Calculated properties

Q: What does optB88-vdW give for the (010) surface of Zr3CN2 (Immm) (9.3 Å film)?
A: The DOS within ~0.2 eV of E_F is 0.241 states/eV per atom.

Task: estimate the r²SCAN result for orthorhombic NiGe (010) (Pmmn) (5.0 Å film).
Answer: DOS within ~0.2 eV of E_F 0.406 states/eV per atom

Task: estimate the revPBE result for orthorhombic RhTe2 (100) (Pnnm) (10.8 Å film).
Answer: DOS within ~0.2 eV of E_F 0.807 states/eV per atom

Task: estimate the r²SCAN+SOC result for trigonal HfTi2N3 (10-10) (P-3m1) (5.3 Å film).
Answer: DOS within ~0.2 eV of E_F 0.398 states/eV per atom

Q: What does vdW-DF-C09 give for orthorhombic Ta2NbSi6 (001) (C222) (13.2 Å film)?
A: The DOS within ~0.2 eV of E_F is 0.670 states/eV per atom.

Task: estimate the PBEsol result for orthorhombic HfZrTiN3 (010) (Imm2) (4.4 Å film).
Answer: DOS within ~0.2 eV of E_F 0.465 states/eV per atom

Q: What does PBE give for a (100)-oriented film of LaSbTe (about 9 Å thick (on the ordered crystal's own axes), with P for the outermost Te)?
A: The DOS within ~0.2 eV of E_F is 0.622 states/eV per atom.

Q: What does LDA give for the (111) surface of Al (Fm-3m) (14.0 Å film)?
A: The DOS within ~0.2 eV of E_F is 0.466 states/eV per atom.

Task: estimate the PBE result for WC-type TaC (P-6m2).
Answer: DOS within ~0.2 eV of E_F 0.805 states/eV per atom and mean carrier speed at the Fermi energy 3.726 10⁵ m/s

Q: What does PBEsol give for the (11-20) surface of ZrMoP2 (P-6m2) (4.9 Å film)?
A: The DOS within ~0.2 eV of E_F is 0.520 states/eV per atom.

Task: estimate the vdW-DF-cx result for rhombohedral TiRh (11-20) (R-3m) (10.2 Å film).
Answer: DOS within ~0.2 eV of E_F 1.064 states/eV per atom

Task: estimate the SCC-DFTB (tight binding) result for 4H hexagonal Ag (0001) (16.4 Å film).
Answer: DOS within ~0.2 eV of E_F 0.341 states/eV per atom

Task: estimate the r²SCAN+rVV10 result for tetragonal SrPd2BiP (I4mm).
Answer: DOS within ~0.2 eV of E_F 0.422 states/eV per atom

Task: estimate the r²SCAN+rVV10 result for trigonal Ge2SiC (P3m1).
Answer: DOS within ~0.2 eV of E_F 0.122 states/eV per atom

Task: estimate the PBE result for tetragonal SrNi2Ge2 (100) (I4/mmm) (6.3 Å film).
Answer: DOS within ~0.2 eV of E_F 0.497 states/eV per atom

Q: What does r²SCAN give for a (001)-oriented film of ordered W0.5Mo0.5 (about 13 Å thick ({110} on the underlying cubic axes)) (remark: doubtful: the average over energy may be far from the value at the Fermi level itself, and can even change the other way)?
A: The DOS within ~0.2 eV of E_F is 0.615 states/eV per atom.

Q: What does PBE give for orthorhombic FeCoN (Pmn2_1)?
A: The DOS within ~0.2 eV of E_F is 0.977 states/eV per atom, the spin polarisation in the vicinity of the Fermi level is -13.11 % and the max. atomic spin moment m_s is 1.610 μB.

Task: estimate the PBEsol result for a (001) film of ZrPt (about 8 Å thick, with Al for the outermost Pt).
Answer: DOS within ~0.2 eV of E_F 0.929 states/eV per atom

Task: estimate the PBE result for the (110) surface of ScCoSn (Fmmm) (4.6 Å film).
Answer: DOS within ~0.2 eV of E_F 0.806 states/eV per atom

Task: estimate the optB88-vdW result for orthorhombic Ti2CN (100) (Pmmn) (6.0 Å film).
Answer: DOS within ~0.2 eV of E_F 0.564 states/eV per atom

Q: What does vdW-DF-cx give for monoclinic ordered Zr0.5Ti0.5Se2 (P2/m)?
A: The DOS within ~0.2 eV of E_F is 0.198 states/eV per atom.

Q: What does PBEsol give for rhombohedral PbGeCSi (11-20) (R3m) (7.6 Å film) (remark: doubtful)?
A: The DOS within ~0.2 eV of E_F is 0.161 states/eV per atom.

Q: What does r²SCAN give for orthorhombic ordered TaAs0.5P0.5 (010) (Imm2) (5.0 Å film)?
A: The DOS within ~0.2 eV of E_F is 0.781 states/eV per atom.

Q: What does PBEsol give for monoclinic RuCoSi2 (100) (P2_1) (9.1 Å film)?
A: The DOS within ~0.2 eV of E_F is 0.490 states/eV per atom and the max. atomic spin moment m_s is 0.000 μB.

Task: estimate the PBE result for a (010)-oriented film of CoCuSi2 (about 12 Å thick (on the ordered crystal's own axes), with Pd for the outermost Cu).
Answer: DOS within ~0.2 eV of E_F 0.419 states/eV per atom

Q: What does PBE give for trigonal ordered SnSi1.5Ge0.5C2 (11-20) (P3m1) (5.2 Å film)?
A: The DOS within ~0.2 eV of E_F is 0.282 states/eV per atom.

Q: What does LDA give for the (11-20) surface of Si3CGe2 (P3m1) (5.5 Å film)?
A: The DOS within ~0.2 eV of E_F is 0.428 states/eV per atom.

Q: What does LDA give for CsCl-type LiAg (110) (Pm-3m) (11.1 Å film)?
A: The DOS within ~0.2 eV of E_F is 0.307 states/eV per atom.

Q: What does LDA give for CrB4 (Immm)?
A: The DOS within ~0.2 eV of E_F is 0.098 states/eV per atom.

Q: What does r²SCAN give for hexagonal Mo3CrN4 (P-6m2) (remark: doubtful)?
A: The DOS within ~0.2 eV of E_F is 0.500 states/eV per atom.

Q: What does PBE give for NiAs-type SnCu (10-10) (10.6 Å film)?
A: The DOS within ~0.2 eV of E_F is 0.457 states/eV per atom.

Task: estimate the PBEsol result for the (110) surface of B2 RuTi (Pm-3m) (10.8 Å film).
Answer: DOS within ~0.2 eV of E_F 0.677 states/eV per atom